Simulation summary

CoCu4 [P42/m], on the lattice of PdCu4 / GGA-PBEsol / magnetic moment: 0.28 μB/atom